First-principles data

r²SCAN+U shifted to the HSE06 gap gives FeP₄O₁₁ (space group P2₁/c) an onset of direct absorption at 1 per μm of 6.40 eV, a computed onset above band gap of 2.45 eV, an onset of direct absorption at 10 per μm of 7.59 eV, a direct absorption at 589 nm of 0.00 per μm and an efficiency of an ideal solar cell 0.5 μm thick by direct absorption of 0.0 %.

r²SCAN+rVV10 shifted to the HSE06 gap predicts that C₄H₁₀Cl₂N₁₀Zn (space group C2/c) has an onset of direct absorption at 1 per μm of 5.75 eV, a computed onset above band gap of 0.02 eV, an onset of direct absorption at 10 per μm of 5.75 eV, a direct absorption at 589 nm of 0.00 per μm and an efficiency of an ideal solar cell 0.5 μm thick by direct absorption of 0.0 %.

r²SCAN shifted to the HSE06 gap predicts that CaFeOS (space group P6₃mc) has an onset of direct absorption at 1 per μm of 3.00 eV, a computed onset above band gap of 0.44 eV, an onset of direct absorption at 10 per μm of 3.25 eV, a direct absorption at 589 nm of 0.00 per μm and an efficiency of an ideal solar cell 0.5 μm thick by direct absorption of 3.7 %.

r²SCAN+U shifted to the HSE06 gap predicts that CoTiF₆ (space group C2/m) has an onset of direct absorption at 1 per μm of 3.95 eV, a computed onset above band gap of 0.11 eV, an onset of direct absorption at 10 per μm of 4.04 eV, a direct absorption at 589 nm of 0.00 per μm and an efficiency of an ideal solar cell 0.5 μm thick by direct absorption of 0.0 %.

r²SCAN shifted to the HSE06 gap predicts that Ac₂AgSbO₆ (space group C2/m) has an onset of direct absorption at 1 per μm of 3.95 eV, a computed onset above band gap of 1.21 eV, an onset of direct absorption at 10 per μm of 4.98 eV, a direct absorption at 589 nm of 0.00 per μm and an efficiency of an ideal solar cell 0.5 μm thick by direct absorption of 1.0 %.

r²SCAN shifted to the HSE06 gap predicts that ErO(OH) (space group P21/m) (remark: 4f levels left out) has an onset of direct absorption at 1 per μm of 6.26 eV, a computed onset above band gap of 0.54 eV, an onset of direct absorption at 10 per μm of 6.70 eV, a direct absorption at 589 nm of 0.00 per μm and an efficiency of an ideal solar cell 0.5 μm thick by direct absorption of 0.0 %.

r²SCAN+rVV10 shifted to the HSE06 gap predicts that Sn3(P2O7)2 (space group P-1) has an onset of direct absorption at 1 per μm of 4.84 eV, a computed onset above band gap of 0.28 eV, an onset of direct absorption at 10 per μm of 5.66 eV, a direct absorption at 589 nm of 0.00 per μm and an efficiency of an ideal solar cell 0.5 μm thick by direct absorption of 0.0 %.

r²SCAN+U shifted to the HSE06 gap predicts that LiNbO3-type FeScO3 (space group R3c) has an onset of direct absorption at 1 per μm of 4.08 eV, a computed onset above band gap of 0.10 eV, an onset of direct absorption at 10 per μm of 4.10 eV, a direct absorption at 589 nm of 0.00 per μm and an efficiency of an ideal solar cell 0.5 μm thick by direct absorption of 0.0 %.